[r2SCAN+rVV10] CdTe3 (P-3m1), (11-23) surface (remark: perhaps lowered by a distortion): surface energy = 0.1 J/m2
[DFT-r2SCAN] CuGa3La2 (P-6m2, No. 187): density = 6.55 g/cm³, energy above competing phases = 27 meV/atom, cohesive energy = 4.02 eV/atom, states at Fermi level = 0.74 per eV per atom
[DFT-r2SCAN] Al2LiN4V (I-42m, No. 121): density = 3.28 g/cm³, energy above competing phases = 64 meV/atom, cohesive energy = 5.33 eV/atom
[DFT-r2SCAN] Ho8Ir7Si (Pm-3m) (remark: 4f moments left out; the magnetic order is undecided): net magnetic moment = 0.0 μB/atom